DFT results

Task: estimate the rev-vdW-DF2 result for WMoS3Se (P3m1) (+0.8% biaxial strain in the (0001) plane).
Answer: strain energy per atom 2.040 meV per atom and mean in-plane stress (negative in compression) 2.145 GPa

Q: What does PBE+D3(BJ) give for BiAlTa2Se8 (P2)?
A: The formation energy is -0.58 eV per atom.

Q: What does PBE0 give for rutile FeF2 (P42/mnm) (on the lattice of MnF2)?
A: The calculated E_g^dir is 4.589 eV and the maximum spin magnetic moment on a single atom is 3.740 Bohr magnetons.
Measurements on unstrained FeF2 (P42/mnm) find an ordered moment of 4 μB (for Fe, 23 K).

Q: What does HSE06@PBE give for a 2D form of Mo3WO12 (-1% in-plane biaxial strain) (remark: doubtful)?
A: The ionization potential (IP) is 9.66 eV.

Task: estimate the SevenNet-0 (machine-learned potential) result for AlScY6N8 (C2/m).
Answer: formation energy -1.60 eV per atom

Q: What does r2SCAN+rVV10 give for ε-dititanium nitride (P4_2/mnm) (-1.5% [100] uniaxial strain)?
A: The DOS within ~0.2 eV of E_F is 0.452 states/eV per atom.

Q: What does LDA give for AlYS3 (R-3c) (pressure: 2.5 GPa)?
A: The V/N is 18.0 Å³/atom.

Task: estimate the GW (G0W0@LDA) result for tetragonal barium titanate (P4mm).
Answer: calculated E_g^dir 3.820 eV
Experiment gives it a smallest direct gap of 3.05 eV (298 K, optical absorption).